| Crystal | System | Method | Remark | Calculated band gap [eV] |
|---|---|---|---|---|
| ZrSnS2Se2 | sheet, +2% uniaxial strain along a shortest lattice vector | optB88-vdW | doubtful: the cells may differ in a second way, such as a distortion that only some of them made, so their differences needn't come from the stated change | 0.15 |